1. Os2AlInO8 in P-1: LDA (remark: doubtful) volume per atom 10.5 Å^3/atom
2. ZrIr2As2 in I4/mmm: PBEsol volume per atom 17.0 Å^3/atom
3. PtCoO2 in R-3m, +3% biaxial strain in the (10-10) plane: HISS volume per atom 10.5 Å^3/atom
4. La4Zr4Bi3Pb in I4mm: PBEsol volume per atom 28.5 Å^3/atom